Task: estimate the r2SCAN result for In2AlP3 (space group I-4m2).
Answer: magnetic moment 0.00 μB per atom

Task: estimate the r²SCAN+rVV10 result for Zr3O3N2 (space group Cmcm).
Answer: magnetic moment 0.00 μB per atom